Simulation summary

Ir4YBiO12 (space group C2/m) / HSE06 (remark: doubtful: the cell isn't fully relaxed) / net magnetization 0.3 μB per atom
GdRu2B2 (space group Fddd), (010) surface, 8.9 Å film / HSEsol / net magnetization 1.4 μB per atom
YMnFeGe₂ (space group #22) / r²SCAN / net magnetization 0.9 μB per atom
Ti₄Fe₄CoIr₃In₄ (space group #215) / OFR2 / net magnetization 0.3 μB per atom
CuMnGaSeS₂ (space group #1) / HSE06 (remark: not the ground state) / net magnetization 0.8 μB per atom
BaMnP2O7 (space group P-1) / r²SCAN / net magnetization 0.5 μB per atom
Ti₂WCo (space group #65) / BLYP / net magnetization 0.0 μB per atom
YFe₄Si₂(100) surface (space group #136), film thickness 3.5 Å / PBEsol / net magnetization 1.0 μB per atom
Mn₂Ga₂Si, (0001) thin film, approximately 10 Å thick, indexed in the ordered unit cell, with In on the outermost Ga sites / r²SCAN / net magnetization 1.2 μB per atom
YMn₃Ga₄O₁₂ (space group #204) / PBEsol (remark: not the ground state) / net magnetization 0.6 μB per atom
vanadium dioxide, (110) thin film, approx. thickness 13 Å, Se instead of the outermost O / PBEsol / net magnetization 0.3 μB per atom
FeRh₄ZnPb₂ (space group #123) / BEEF-vdW / net magnetization 0.5 μB per atom
Zr₃Fe₂Rh(101) surface (space group #123), film thickness 12.0 Å / r²SCAN / net magnetization 0.4 μB per atom
Sc₂MnRh₃(100) surface (space group #65), film thickness 4.4 Å / HSE06 / net magnetization 0.8 μB per atom
CuPtF6 (space group R-3), (10-10) surface, 5.8 Å film / r²SCAN+rVV10 / net magnetization 0.1 μB per atom
ScVAu₄(110) surface (space group #123), film thickness 9.7 Å / PBEsol / net magnetization 0.3 μB per atom
samarium oxyfluoride(010) surface (space group #62), film thickness 5.6 Å / PBEsol / net magnetization 1.7 μB per atom
CrZrTaC₃(010) surface (space group #44), film thickness 4.5 Å / HSEsol / net magnetization 0.5 μB per atom
KRbU2O6 (space group Fm-3m) / LDA+U+SOC / net magnetization 0.1 μB per atom
V₃W₆Cr₂, (110) thin film, approximately 8 Å thick, indexed in the ordered unit cell, with Mn on the outermost Cr sites / PBEsol / net magnetization 0.2 μB per atom
NiVO₄ (space group #15) / PBEsol / net magnetization 0.2 μB per atom
TlFeBr₃(010) surface (space group #62), film thickness 3.8 Å / PBEsol+SOC / net magnetization 0.8 μB per atom
VPt3S4Se4 (space group Pm), sheet, 2 layers / r²SCAN+D3(BJ) / net magnetization 0.1 μB per atom
FeCo2Ni2 (space group I4mm), (110) surface, 3.5 Å film / HSE06 / net magnetization 1.8 μB per atom